Simulation summary

Formula & Symmetry & System & Theory & Remark & Result \\
\hline
YPt2In & P63/mmc & r2SCAN structure & r2SCAN + spin-orbit coupling & - & resistivity–mean free path product for transport along a, constant-λ approximation 12.9 ×10⁻¹⁶ Ω m²; c-axis ρ₀λ figure of merit in the constant-mean-free-path approximation 19.4 ×10⁻¹⁶ Ω m²; ρλ (constant λ, from direction-averaged σ) 14.6 ×10⁻¹⁶ Ω m² \\
pristine W(110) & - & reaction Mo(CO)6 → Mo(CO)5* + CO* at a full inhibitor layer of butylamine (bound by BuNH2 → C4H10N* + ½ H2; 6.1 per nm²), less one molecule per cell,, 1.48 nm² cell, gas at 10 Pa & transition-state theory on optB88-vdW//r2SCAN+rVV10 & not checked against measurements; from a constrained structure, not a true saddle; the inhibitors move aside, over an unknown barrier; the top may be a constrained point on the way into the layer; with estimated vibrations & log10 of the net turnover frequency in s⁻¹ at 150 °C, neglecting competing reactions -32.9; log10 of the net turnover frequency in s⁻¹ at 250 °C, neglecting competing reactions -27.0; log10 of the net turnover frequency in s⁻¹ at 350 °C, neglecting competing reactions -23.0 \\
perovskite SrHfO3 with 1 Mg for Hf and 1 O vacancy in 8 formula units & - & lowest arrangement found, stress-free, space group P1 & DD-PBE0 on r2SCAN+rVV10 geometries & not checked against measurements & calculated energy band gap 5.03 eV \\
amorphous Al$_2$O$_3$ surface bearing 7.2 OH groups per nm² & - & MoO2Cl2 adsorbed on a full inhibitor layer of benzenethiol (bound by PhSH + OH* → C6H5S* + H2O; 2.7 per nm²), 1.11 nm² cell, gas at 10 Pa & transition-state theory on rev-vdW-DF2//r2SCAN+rVV10 & not checked against measurements; one patch of a glass that a learned potential made; the slab has a lower form; with estimated vibrations & log10 of the equilibrium fractional coverage of the molecular (non-dissociated) precursor state at 400 °C, ignoring its reactions -6.6 \\
bare Ru(0001) versus AlN(0001), with NH2 on three in four of the top Al atoms and NH3 on the rest & - & initial uptake of tricarbonyl(trimethylenemethane)ruthenium after the inhibitor trimethoxy(propyl)silane (100 Pa; a full layer wherever it stays), precursor at 10 Pa & transition-state theory on r2SCAN+rVV10 (no better than guessing on published processes) & this method missed its lab check on sticking probabilities; first steps on ideal surfaces, not a film's selectivity; this approach missed its lab check on selectivity; uptake on AlN may be too low; uptake on Ru(0001) may be too high & log10 of the Ru(0001)/AlN uptake rate ratio at 150 °C 13.4; log10 of the Ru(0001)/AlN uptake rate ratio at 250 °C 10.6; log10 of the Ru(0001)/AlN uptake rate ratio at 350 °C 8.7 \\
fluorinated silicate glass (SiOF) containing 7 at.% F (Si$_{36}$F$_8$O$_{68}$ cell) & - & reaction Si-F + HF → Si-F + HF of one molecule with one Si-F bond, at one 1.59 Å bond picked as typical, with the attacked Si bonded to 1 F and 3 O, and the leaving F to 1 Si & transition-state theory on r2SCAN+rVV10 & not checked against measurements; the glass is a bond-switching model; may be several orders of magnitude too high; no tunnelling or back reaction & log10 of the reaction rate constant k in s⁻¹ at 25 °C, starting from the molecular precursor state beside the bond -14.7; log10 of the number of reactions per bond per second at 25 °C when equilibrated with the gas at 1 bar -14.8 \\
a-In–Ga–Zn–O with cation ratio In:Ga:Zn = 1:1:4 & - & O atom (neighbours Ga at 1.94 Å (which has 3 O), Zn at 1.98 Å (4 O), Ga at 2.08 Å (5 O), In at 2.22 Å (5 O); 2.76 Å from the defect) at an O vacancy (charge +1; the missing O was bonded to 1 Ga and 3 Zn; nearest metals Ga at 1.7 Å, Zn at 1.7 Å, Zn at 2.2 Å, Zn at 2.6 Å and Zn at 2.9 Å) & LAK on r2SCAN geometries & not checked against measurements; a learned potential made the glass; this form is never the stable one in HSE06 & ¹⁷O isotropic hyperfine coupling constant -26.3 MHz; smallest-magnitude principal component of the oxygen-17 hyperfine interaction -17.0 MHz; principal value of A(¹⁷O) with the second-largest magnitude -17.4 MHz; oxygen-17 principal hyperfine parameter A of largest magnitude -44.7 MHz \\
bond-breaking step that turns adsorbed CH$_2$NH into adsorbed CHNH plus hydrogen adatom on Al/Co-terminated CoAl(110) & - & - & harmonic transition-state theory on optB88-vdW//rev-vdW-DF2 & the same calculation in rev-vdW-DF2 missed its lab check on barriers & log10 k$_f$(200 °C) in s⁻¹ 12.9; log10 k$_f$(300 °C) in s⁻¹ 13.0; log10 k$_f$(400 °C) in s⁻¹ 13.0; log10(k$_{rev}$/s⁻¹) at 300 °C, per site at unit coverages 7.4; reactive sticking coefficient at 300 °C (log10) 0.0 \\
ditantalum carbide & P$\bar{3}$m1 & vacancy-mediated molybdenum diffusion, on Ta's site, paired with a vacancy of Ta & optB86b-vdW on r2SCAN geometries & not checked against measurements & vacancy–solute binding energy, positive for attraction 0.10 eV \\
amorphous InGaZnO$_4$ generated with a cooling rate of 270 K/ps & - & H atom (neighbours Ga at 1.59 Å (which has 3 O), In at 2.36 Å (4 O); nearest O at 2.55 and 2.58 Å) at an O vacancy holding one H (charge +1; as H on metal; the missing O was bonded to 2 In, 1 Ga and 1 Zn; nearest metals Ga at 1.8 Å, Zn at 2.2 Å, In at 2.6 Å, In at 2.8 Å and Ga at 3.3 Å) & HSE06 on r2SCAN geometries & such values missed their lab check, which had only other elements; a learned potential made the glass & quadrupolar coupling C_Q(²H) 0.067 MHz; asymmetry parameter η of the electric field gradient tensor 0.16 \\
reaction Rh(C2H4)2(acac)(g) + 2 (CH3)3CNH2(g) → Rh(s) + 2 CH2CNH(g) + 2 CH2CO(g) + 9/2 C2H6(g) & - & acac: acetylacetonate & rev-vdW-DF2 & this method missed its lab check, putting depositions too far uphill & ZPE-uncorrected reaction energy (electronic energies only) 4.25 eV; ΔG$_{rxn}$ (200 °C, each gas at 1 bar) -0.65 eV; ΔG$_{rxn}$ (300 °C, each gas at 1 bar) -1.55 eV; ΔG$_{rxn}$ (400 °C, each gas at 1 bar) -2.43 eV \\
gaseous GeH3Br⁺ & - & doublet, cation of: bromogermane & ωB97X-D3(BJ) & - & center–ligand internuclear distance R(Ge–H) 1.523 angstrom; R_Ge–Br 2.485 angstrom; smallest Br–Ge–H valence angle 94 degrees; maximum Br–Ge–H valence angle 100 degrees; smallest angle subtended at germanium by two bonded hydrogen atoms 117 degrees; largest ∠H–Ge–H 119 degrees \\